- bare (100) face of TiN, O atom (in C11H10Co2O5; bonded to C, and to Ti of the surface; O-C 1.19 Å, O-surface Ti 2.28 Å; one of 3 alike) of the adsorbed product of the step CCTBA → CO* + C11H10Co2O5* (CCTBA dissociates at its Co-C bond), coverage 0.86 per nm²: r2SCAN on r2SCAN+rVV10 geometries (remark: the product may have lower forms) ground-state QTAIM charge of O -1.26 e, final-state partial charge on O from Bader analysis, including the charge of the core hole -0.78 e, core-hole-induced increase in the adsorbate's Bader electron count (overestimates CT) 0.59, peak-to-peak variation of the initial-state oxygen 1s shift among like atoms 0.23 eV
- wurtzite Zn0.67Mg0.33O doped with La (4.17% of cation sites), charge-compensated by cation vacancies (2.08% of cation sites), stress-free, one quasi-random Zn29Mg16La2O48 cell: HSE06 on r2SCAN+rVV10 geometries (remark: this method missed its lab check) calculated E_g (counting any defect levels) 3.3 eV
- the gas-phase reaction TiCl(OMe)3 → Ti(OMe)3 + Cl: a collision-limit estimate on PBE0-D3(BJ) (remark: not checked against measurements) log₁₀ of the upper-bound high-pressure-limit rate coefficient in s⁻¹ at 200 °C -28.0, log₁₀ of the upper-bound high-pressure-limit rate coefficient in s⁻¹ at 300 °C -20.0, log₁₀ of the upper-bound high-pressure-limit rate coefficient in s⁻¹ at 400 °C -14.4
- 4H-silicon carbide, beryllium substitutional on silicon next to a titanium substitutional on silicon, on the hexagonal site of Si and the quasi-cubic site of Si, net spin 1 μB at charge -1 and 0 μB at charge -2: HISS (remark: such values missed their lab check) E_em^vert (e⁻ capture, initial q = -1) 1.40 eV, vertical photoionization energy for electron emission from charge state -2 2.94 eV, vertical emission energy for radiative capture of a hole by the defect in charge state -2 0.74 eV, vertical valence-band-to-defect transition energy, initial charge -1 2.28 eV
- silanol-terminated SiO2 (α-cristobalite, (101) face) with 4.9 single ≡Si–OH sites per nm², O atom (in C3H9O4Si; bonded to O and C) of the adsorbed product of the step O-SiHMe(OEt)* + O3 → O-SiH(OEt)(OOOMe)* (earlier: SiHMe(OEt)2 binds at O-H and loses OEt as EtOH), coverage 0.61 per nm²: r2SCAN ΔSCF on r2SCAN+rVV10 geometries (remark: its lab check passed, but had no case like this; the product may have lower forms) initial-state contribution to the substrate-referenced oxygen 1s binding-energy shift 1.84 eV
- ligand-exchange intermediate for ReF6(g) + Al(CH3)2Cl(g) → ReClF5(g) + Al(CH3)2F(g), doublet, with both the old and the new bonds: PBE0-D3(BJ)//ωB97X-D3(BJ) (remark: not checked against measurements; strong spin-orbit coupling is left out) H − H(separated reactants) at 298 K -25.4 kJ/mol
- aq. reaction producing HCl + Ge(OH)(GeH3)3 from HOCl + GeH(GeH3)3, undissociated molecules at 1 mol/L in pure water, no explicit solvent: PBE0-D3(BJ)/SMD//B3LYP-D4 (remark: checked against only a few measurements) G(products) − G(reactants) at 25 °C -260.2 kJ/mol
- amorphous InGaZnO4 with 6.9 OH per nm², band of the Al-O stretch of OH bonded to Al and In (one mode per cell) at the reacting site before the step O-H* + O-AlCl2* → (O)2AlCl* + HCl (earlier: AlCl3 monomer binds at O-H and loses Cl as HCl), 1.2 nm² cell: GGA-PBEsol (remark: such values missed their lab check in r2SCAN+rVV10; one small patch, and a learned potential made the glass; other bonds also changed, which the equation doesn't show) harm. freq. 693 cm^-1
- sinoite (disilicon dinitride oxide), oxygen–silicon divacancy, in its lowest form at each charge: HSE (remark: the spin is unsure; the supercell may bias an open shell's anisotropy; not checked against measurements) rate of change of formation energy with (001) in-plane biaxial tensile strain at charge 0 -21 meV/%, ∂E_form/∂ε for [100] uniaxial loading with free lateral relaxation, tensile strain positive, charge 0 13 meV/%
- beta-silicon nitride [P63/m], hafnium substitutional on silicon next to a magnesium substitutional on silicon, in its lowest form at each charge: HSE (remark: not checked against measurements) algebraically smallest eigenvalue of P_ij, the elastic dipole tensor, in the -2 charge state with E_F at the valence-band edge (positive if the crystal expands) 20.3 eV, intermediate principal value of the elastic dipole tensor (positive = expansive) for charge state -2, Fermi level at the VBM 35.9 eV, highest principal component of the elastic dipole tensor, P_max (charge state -2, Fermi level at the valence band maximum, positive for expansion of the host) 45.5 eV
- Zr substituting for Ta in amorphous Ni50Ta50, mean over sites: r²SCAN (remark: a learned potential made the glass) Bader charge of Zr 1.19 e, QTAIM atomic volume of Zr 13.5 Å^3, magnetic moment of Zr 0 Bohr magnetons, nearest-neighbor distance of Zr 2.52 Å
- gallium zinc oxide (amorphous, 1 Ga per 2 Zn), H atom (neighbours Ga at 1.70 Å (which has 3 O), Zn at 1.74 Å (2 O); nearest O at 2.56 and 2.90 Å) at an O vacancy holding one H (charge 0; as H on metal; the missing O was bonded to 2 Ga and 1 Zn; nearest metals Zn at 1.6 Å, Ga at 1.9 Å, Ga at 2.1 Å, Zn at 3.1 Å and Zn at 3.5 Å): LAK on r2SCAN geometries (remark: not checked against measurements; a learned potential made the glass; this form is never the stable one in HSE06) A_iso(¹H) 103 MHz, principal ¹H hyperfine coupling constant of least magnitude 98.0 MHz, principal value of A(¹H) with the second-largest magnitude 100 MHz, A_max(¹H) (hyperfine principal value of largest magnitude) 111 MHz
- aminated monoclinic HfO2(001), with 3.8 bridging NH2 and 3.8 bridging OH per nm², then modified (NH2 replaced by Cl: 3.8 per nm²), recoil ejection of HfCl from the surface, kick along the outward normal to the group HfCl as a whole with ligands that it shared with its neighbours, which has 5 Hf-O and 1 Cl-Hf bonds to the surface and whose Hf lies 2.26 Å below the highest atom, 1.06 nm² cell at 0 K, one trajectory after a recoil of 14.53 eV, the departing fragment being the kicked atoms with any ligands that hung on them, less any that have broken away: r2SCAN molecular dynamics (remark: may be off, as the trajectory didn't conserve energy well) height of the departing fragment above its starting position at 173.23 fs 3.51 Å, height of the departing fragment above its starting position at 228.42 fs 4.01 Å, height of the departing fragment above its starting position at 277.06 fs 4.50 Å, height of the departing fragment above its starting position at 323.53 fs 5.01 Å
- c-indium oxide, nitrogen interstitial, net spin 1 μB at charge +2 and 2 μB at charge +1: r²SCAN (remark: this method missed its lab check) (+/2+) level relative to the valence band maximum 1.12 eV, (+/2+) level's depth below the conduction band minimum 0.55 eV
- gallium zinc oxide (amorphous, 2 Ga per 1 Zn), O atom (of a hydroxyl; neighbours Ga at 1.89 Å (which has 4 O), Zn at 2.15 Å (4 O), Zn at 2.15 Å (5 O); H at 0.977 Å; 0.98 Å from the defect) at interstitial H (charge +1; as a hydroxyl; nearest metals Ga at 2.3 Å, Zn at 2.6 Å, Zn at 2.6 Å, Ga at 3.1 Å and Zn at 3.1 Å): r2SCAN with a full core hole (remark: such values missed their lab check; a learned potential made the glass) O K-edge absorption onset shift relative to the same atom without the defect 1.95 eV, centre-of-gravity shift of the O K-edge absorption spectrum with respect to the same atom in the defect-free cell 0.55 eV
- ligand redistribution TiF4(g) + GeH4(g) → TiHF3(g) + GeH3F(g): r2SCAN-D4//ωB97X-D3(BJ) (remark: not checked against measurements; the saddle lies below the separated products) Δ‡H at 298 K (singlet PES, referenced to separated reactants) 133.9 kJ/mol
- O-vacancy defect near the interface between Si4O5N2 and Si(001), 0.6 Å into the amorphous Si4O5N2 from interface 1: HSE (remark: one site in one model; shallow levels aren't counted) stable charge q for E_V ≤ E_F ≤ E_C of Si 0.00 e
- InF3 (01-12), ligand transfer F* + SiCl3(CH3) → Cl* + SiFCl2(CH3), which hands Cl to a top In atom (originally bonded to 6 F), 1.17 nm² cell: transition-state theory on HSE06-D3(BJ)//r2SCAN+rVV10 (remark: r2SCAN+rVV10 missed its lab check on barriers) log10 of the rate per empty site in s⁻¹ for gas-phase reactant at 1 Torr crossing the barrier at 150 °C 2.4, log10 of the rate per empty site in s⁻¹ for gas-phase reactant at 1 Torr crossing the barrier at 250 °C 2.2, log10 of the rate per empty site in s⁻¹ for gas-phase reactant at 1 Torr crossing the barrier at 350 °C 2.0, log10 of the rate constant (s⁻¹) from the adsorbed state at 150 °C 8.7, log10 of the rate constant (s⁻¹) from the adsorbed state at 250 °C 9.5, log10 of the rate constant (s⁻¹) from the adsorbed state at 350 °C 10.0
- indium gallium oxide (amorphous, 1 In per 1 Ga), Ga atom (bonded to 4 O; 3.71 Å from the defect) at an O vacancy (charge 0; the missing O was bonded to 1 In and 2 Ga; nearest metals Ga at 1.4 Å, In at 1.9 Å, Ga at 2.2 Å, In at 3.6 Å and Ga at 3.7 Å): r²SCAN (remark: such values missed their lab check; a learned potential made the glass) ⁷¹Ga C_Q 33.1 MHz, asymmetry parameter η of the electric field gradient tensor 0.21
- Co (cobalt) [P63/mmc], in hydrostatic tension: GGA-PBEsol (remark: not checked against measurements; in PBEsol an instability sets in before the peak) ideal strength under isotropic triaxial tension (first maximum of the Cauchy stress) 37.3 GPa, average engineering linear strain at the stress maximum 14 %, σ_ideal/(3B) 0.051
- amorphous In-Ga-Zn oxide (In:Ga:Zn = 4:1:1), O atom (bonded to 2 In, 1 Ga and 1 Zn at 1.92 to 2.25 Å), defect-free, quenched sample 7: LAK on r2SCAN geometries (remark: such values missed their lab check; a learned potential made the glass) oxygen-17 quadrupolar coupling C_Q -2.28 MHz
- HfZrO4 (HZO) [P21], rhodium substitutional on hafnium, an ordered alloy: HSE (remark: less sure for a partly filled d or f shell; the host's gap may be too narrow) (2−/−) level relative to the valence band maximum 3.60 eV, (2−/−) level's depth below the conduction band minimum 2.14 eV, (3−/2−) level relative to the valence band maximum 4.17 eV, (3−/2−) level's depth below the conduction band minimum 1.57 eV
- gas-phase formation of In(CH3O)2Cl and HCl from In(CH3O)Cl2 and CH3OH by protonolysis: collision-limit rate theory on ωB97M-V//ωB97X-D3(BJ) (remark: this method missed its lab check on rates; no saddle was found, and the real rate may be far lower) upper limit to log₁₀ k at 100 °C (high-pressure limit, k in cm³ molecule⁻¹ s⁻¹) -22.2, upper limit to log₁₀ k at 200 °C (high-pressure limit, k in cm³ molecule⁻¹ s⁻¹) -19.7, upper limit to log₁₀ k at 300 °C (high-pressure limit, k in cm³ molecule⁻¹ s⁻¹) -18.0, upper limit to log₁₀ k at 400 °C (high-pressure limit, k in cm³ molecule⁻¹ s⁻¹) -16.9
- clean 2×1-reconstructed Ge(001) surface, band of the symmetric B-H stretch of BH2 bonded to two Ge (one mode per cell) at the reacting site after the step BH3(g) → BH2* + H* (at the two atoms of one dimer (bare Ge and bare Ge)), 2.6 nm² cell: GGA-PBEsol (remark: other bonds also changed, which the equation doesn't show; the product may have lower forms) avg. bond length (stretching bonds) 1.213 Å